{"formula": "amorphous InGaZnO4", "case": "O atom (bonded to 1 In and 2 Ga; 3.42 Å from the defect) at an O vacancy (charge +2; the missing O was bonded to 1 In, 2 Ga and 1 Zn; nearest metals Ga at 2.2 Å, Ga at 2.2 Å, In at 2.3 Å, Zn at 2.7 Å and In at 3.3 Å)", "xc": "HSE06 on r2SCAN geometries", "remark": "such values missed their lab check; a learned potential made the glass", "¹⁷O quadrupole coupling constant (C_Q) [MHz]": 6.38}